Simulation summary

| crystal | symmetry | method | result |
|---|---|---|---|
| YbCoIn5 | P4/mmm, tetragonal | DFT (PBEsol) | phonon-limited temperature coefficient of resistivity α (300 K) 0.35 % per K |
| WH | P6_3/mmc, hexagonal | DFT (PBEsol) | phonon-limited temperature coefficient of resistivity α (300 K) 0.40 % per K |
| SrAg2 | Imma | DFT (PBEsol) | phonon-limited temperature coefficient of resistivity α (300 K) 0.34 % per K |
| BaPtAs2 | Cmcm, orthorhombic | DFT (PBEsol) | phonon-limited temperature coefficient of resistivity α (300 K) 0.35 % per K |
| Li3Tl | Fm-3m, cubic | DFT (PBEsol) | phonon-limited temperature coefficient of resistivity α (300 K) 0.37 % per K; phonon-limited resistivity–density product at 300 K 76.7 μΩ cm g/cm³ |
| SrAuSiH | P3m1, trigonal | DFT (PBEsol) | phonon-limited temperature coefficient of resistivity α (300 K) 0.41 % per K |
| Ta2ReRu | Fm-3m | DFT (PBEsol) | phonon-limited temperature coefficient of resistivity α (300 K) 0.36 % per K |
| YbRh2Ge2 | I4/mmm, tetragonal | DFT (PBEsol) | phonon-limited temperature coefficient of resistivity α (300 K) 0.36 % per K |
| La3GaCl3 | Pm-3m, cubic | DFT (PBEsol) | phonon-limited temperature coefficient of resistivity α (300 K) 0.35 % per K |
| ZrCuSiP | P4/nmm, tetragonal | DFT (PBEsol) | phonon-limited temperature coefficient of resistivity α (300 K) 0.42 % per K |
| NaGa4 | I4/mmm, tetragonal | DFT (PBEsol) | phonon-limited temperature coefficient of resistivity α (300 K) 0.35 % per K |
| Ti4In2ON | P-3m1, trigonal | DFT (PBEsol) | phonon-limited temperature coefficient of resistivity α (300 K) 0.40 % per K |